AlZnScO4 [R3m], -3% biaxial strain in (0001), no Poisson relaxation by PBEsol => calculated smallest direct gap 3.355 eV
ordered GaP0.875As0.125 [R3], (0001) in-plane biaxial strain of -1% by PBE+D3(BJ) => calculated smallest direct gap 0.257 eV
InScO3 [P3m1], +1.2% biaxial strain in the (11-20) plane by HSE06 => calculated smallest direct gap 3.559 eV
TiAl2CaO6 [R32] by HSE06 => calculated smallest direct gap 3.457 eV
MgCdSn2O4 [P4mm] by r2SCAN+rVV10 => calculated smallest direct gap 1.547 eV
LuTaO4 [P-4m2] by PBEsol => calculated smallest direct gap 2.575 eV
SnSiO4 [Cmmm], +2.25% shear strain between [001] and [010] by r2SCAN => calculated smallest direct gap 3.013 eV
VBiO4 [P4/nbm], +1.6% uniaxial strain parallel to [100] by PBEsol => calculated smallest direct gap 1.404 eV